Computed values

Calculations on a nanosheet of MoSe4W (space group Pmma) (2 layers) with DFT (LDA) yield a CBM depth below vacuum of 4.2 eV.